Computed values

| formula | space group | case | functional | average nearest-neighbor distance [angstrom] | z_max − z_min of the slab's atomic positions [angstrom] | smallest interatomic separation [angstrom] |
|---|---|---|---|---|---|---|
| Li2TiN2 | P-3m1 | (11-20) surface, 6.1 Å film | HSE06 hybrid DFT | 1.933 | 5.009 | 1.872 |
| rhombohedral SrMg2Rh | R3m | (11-20) surface, 6.9 Å thick film | r2SCAN meta-GGA | 2.739 | 5.481 | 2.590 |
| trigonal YAgS2 | P3m1 | (11-20) surface, 8.0 Å thick film | HSE06 hybrid DFT | 2.493 | 6.401 | 2.379 |
| trigonal RhCoCu2Al6 | P3m1 | (11-20) surface, 4.1 Å thick film | r2SCAN meta-GGA | 2.444 | 2.211 | 2.366 |